{"compound": "amorphous Si3N4 with 4.3 NH2 and 4.3 NH per nm²", "system": "reaction [C5H7O2]* + Ru(chd)(CO)3 → [C5H7O2]Ru(chd)(CO)2* + CO (Ru(chd)(CO)3 = tricarbonyl(1,3-cyclohexadiene)ruthenium) at a full inhibitor layer of acetylacetone (enol) (bound by Hacac + NH2* → C5H7O2* + NH3; 3.4 per nm²), 1.16 nm² cell, gas at 10 Pa", "method": "transition-state theory on optB88-vdW//r²SCAN+rVV10", "remark": "not checked against measurements; its edge-sharing tetrahedra may be unusually reactive; one patch of a glass that a learned potential made; the slab has a lower form; with estimated vibrations", "Arrhenius activation energy for product desorption into the gas phase at 250 °C [eV]": 0.20, "decadic logarithm of the rate constant for release of the gaseous product from the surface in s⁻¹ at 250 °C": 12.0}
{"compound": "a-HfO2 (6.7 OH/nm²)", "system": "reaction OH* + FC6H4NH2 → C6H5FN* + H2O, surface cell area 1.19 nm², p = 10 Pa", "method": "transition-state theory on HSE06-D3(BJ)//r²SCAN+rVV10", "remark": "not checked against measurements; one patch of a glass that a learned potential made", "Arrhenius activation energy for product desorption into the gas phase at 250 °C [eV]": 0.79, "decadic logarithm of the rate constant for release of the gaseous product from the surface in s⁻¹ at 250 °C": 9.2}